ordered Sn0.75Ge0.25O2 (C222, orthorhombic) / rigid-ion Morse (force field) / shear modulus (Hill average) 73.28 GPa / Young's modulus (Hill average) 193.9 GPa / Poisson's ratio (Hill average) 0.323 / longitudinal speed of sound in a polycrystal 6.721 km/s / transverse speed of sound in a polycrystal 3.438 km/s / elastic Debye temperature 495.0 K
MnNi6Cu (P4/mmm, tetragonal) / MACE-MPA-0 (machine-learned potential) / shear modulus (Hill average) 87.07 GPa / Young's modulus (Hill average) 224.5 GPa / elastic constant C11 253.4 GPa / elastic constant C12 146.8 GPa / elastic constant C13 139.5 GPa / elastic constant C33 242.4 GPa
Ga5NAs3Bi (R3m, rhombohedral) / PET-OMat-S (machine-learned potential) / shear modulus (Hill average) 16.22 GPa / Young's modulus (Hill average) 44.28 GPa / elastic constant C11 68.48 GPa / elastic constant C12 51.24 GPa / elastic constant C13 37.16 GPa / elastic constant C33 107.8 GPa
CaH2Se2 (P-3m1, trigonal) / r2SCAN+rVV10 / shear modulus (Hill average) 8.55 GPa / Young's modulus (Hill average) 22.15 GPa / elastic constant C11 36.15 GPa / elastic constant C12 22.02 GPa / elastic constant C13 8.65 GPa
Ba2Sc2O5 (C2/m) / rigid-ion Morse (force field) / shear modulus (Hill average) 41.42 GPa / Young's modulus (Hill average) 106.2 GPa / Poisson's ratio (Hill average) 0.281 / longitudinal speed of sound in a polycrystal 5.266 km/s / transverse speed of sound in a polycrystal 2.904 km/s / elastic Debye temperature 376.9 K
Ti15Cd6Bi2As (Fmmm) / PET-MAD-S 1.6 (machine-learned potential) / shear modulus (Hill average) 42.04 GPa / Young's modulus (Hill average) 110.6 GPa / Poisson's ratio (Hill average) 0.315 / longitudinal speed of sound in a polycrystal 4.645 km/s / transverse speed of sound in a polycrystal 2.413 km/s / elastic Debye temperature 306.4 K
KSeO4 (P-1) / DFT (PBEsol) / shear modulus (Hill average) 8.66 GPa / Young's modulus (Hill average) 22.15 GPa / Poisson's ratio (Hill average) 0.279 / longitudinal speed of sound in a polycrystal 3.132 km/s / transverse speed of sound in a polycrystal 1.735 km/s
Pt2Pd2Fe5 (C2/m, monoclinic) / EAM (force field) / shear modulus (Hill average) 50.20 GPa / Young's modulus (Hill average) 137.5 GPa / Poisson's ratio (Hill average) 0.369 / longitudinal speed of sound in a polycrystal 4.353 km/s / transverse speed of sound in a polycrystal 1.983 km/s / elastic Debye temperature 284.9 K
Li2TiBr6 (P-31m, trigonal), with the lattice vectors of Li2HfBr6 / MACE-MPA-0+D3(BJ) (machine-learned potential) / shear modulus (Hill average) 8.38 GPa / Young's modulus (Hill average) 20.75 GPa / elastic constant C11 38.61 GPa / elastic constant C12 8.21 GPa / elastic constant C13 1.32 GPa / elastic constant C33 24.89 GPa
TaW2Mo5 (P4/mmm, tetragonal) / PET-OMat-S (machine-learned potential) / shear modulus (Hill average) 115.4 GPa / Young's modulus (Hill average) 300.8 GPa / highest zone-centre vibration of the computed cell 260.2 cm⁻¹ / energy relative to the I4/mmm order -1.617 meV/atom / Poisson's ratio (Hill average) 0.303 / longitudinal speed of sound in a polycrystal 5.561 km/s
Sr2RhH5 (I4mm, tetragonal) / MACE-MPA-0 (machine-learned potential) / shear modulus (Hill average) 27.10 GPa / Young's modulus (Hill average) 67.68 GPa / elastic constant C11 77.53 GPa / elastic constant C12 29.71 GPa / elastic constant C13 25.96 GPa / elastic constant C33 85.86 GPa
YUBi2 (P4/mmm, tetragonal) / PET-OMat-S (machine-learned potential) / shear modulus (Hill average) 23.88 GPa / Young's modulus (Hill average) 62.56 GPa / elastic constant C11 84.68 GPa / elastic constant C12 66.64 GPa / elastic constant C13 11.71 GPa / elastic constant C33 144.6 GPa
MoPt4 (R-3m, rhombohedral) / EAM (force field) / shear modulus (Hill average) 47.99 GPa / Young's modulus (Hill average) 135.0 GPa / elastic constant C11 326.5 GPa / elastic constant C12 209.2 GPa / elastic constant C13 191.7 GPa / elastic constant C33 334.3 GPa
LiRuSi2O6 (R3, rhombohedral) / CHGNet 0.3.0 (machine-learned potential) / shear modulus (Hill average) 85.41 GPa / Young's modulus (Hill average) 225.7 GPa / elastic constant C11 340.1 GPa / elastic constant C12 159.9 GPa / elastic constant C13 142.8 GPa / elastic constant C33 327.3 GPa
PbSn4O9 (C2, monoclinic) / HSE06 hybrid DFT (remark: doubtful: the cell is unstable against strain in DFT) / shear modulus (Hill average) 30.19 GPa / Young's modulus (Hill average) 81.18 GPa / Poisson's ratio (Hill average) 0.344 / longitudinal speed of sound in a polycrystal 4.519 km/s / transverse speed of sound in a polycrystal 2.202 km/s / elastic Debye temperature 293.9 K
ZrNiRh2 (Pmmm, orthorhombic) / PET-OMat-S (machine-learned potential) / shear modulus (Hill average) 91.08 GPa / Young's modulus (Hill average) 236.1 GPa / highest zone-centre vibration of the computed cell 222.0 cm⁻¹ / Poisson's ratio (Hill average) 0.296 / longitudinal speed of sound in a polycrystal 5.602 km/s / transverse speed of sound in a polycrystal 3.015 km/s